formula, space group, case, functional, remark, result
(-111)-oriented monoclinic HfO2 after surface hydroxylation (2.3 × 10¹⁴ terminal and 2.3 × 10¹⁴ bridging OH groups/cm²), -, "N atom (in C8H24N4Ta; bonded to 2 C and Ta; one of 3 alike) of the adsorbed product of the step O-H* + Ta(NMe2)5 → O-Ta(NMe2)4* + HNMe2, adsorption density 0.76 nm⁻²", r2SCAN on r2SCAN+rVV10 geometries, the product may have lower forms, "Bader charge on N in the ground state -1.25 e; QTAIM charge of N in the presence of the core hole, including the hole's charge -1.18 e; adsorbate Bader electron gain in the core-hole state (overstates charge transfer) 0.20; difference between the highest and lowest initial-state N 1s shifts of like atoms 0.47 eV"
wurtzite AlN, "P6_3mc, No. 186", "Si–Ge defect pair (Si(Al)–Ge(Al)), charge state -2", r2SCAN meta-GGA, -, mean Bader charge per atom for 2 N atoms lying 6.2 Å from the defect center -2.41 e